Yb₂BiTe [R-3m, rhombohedral] / DFT (PBEsol) / lowest zone-centre optic mode frequency (negative when imaginary): 77.17 cm^-1
Ga3AlBN5 [R3m] / PET-MAD-S 1.6 (machine-learned potential) / lowest zone-centre optic mode frequency (negative when imaginary): 95.50 cm^-1